DFT results

Q: What does PBEsol give for the (010) surface of LaYPd2In4 (Amm2) (4.6 Å film)?
A: The work function Φ is 3.92 eV.

Q: What does HSE06 give for a (110)-oriented C6Mo2Ti3W surface (C2/m) (8.6 Å slab)?
A: The work function Φ is 3.90 eV.

Q: What does r2SCAN give for the (10-10) surface of La3NiIn3Ge2 (P-62m) (19.4 Å film)?
A: The work function Φ is 2.87 eV.

Q: What does rev-vdW-DF2 give for a (110)-oriented Ir2PtTi3 surface (P4/mmm) (8.1 Å slab)?
A: The work function Φ is 4.34 eV.